First-principles data

Crystal & Case & Theory & Mean bond length from Cu to the ligand's carbonyl O [Å] & Average of the Cu–O(Ar) bond lengths [Å] & Average Cu–O distance to the coordinated water molecules [Å] & Hydrogen-bond number N$_{HB}$ (donor: solute, acceptor: outer waters) & Number of HOH···solute hydrogen bonds from the outer waters \\
\hline
[Cu(C$_6$H$_5$O$_3$)(H$_2$O)$_2$] in aqueous solution & tetrahedral, singlet, ligand bound by 1 carbonyl O and 1 phenolic O; ligand, in any protonation state: maltolate & B3LYP-D4/C-PCM with 12 explicit outer waters & 2.088 & 2.170 & 2.179 & 4 & 6 \\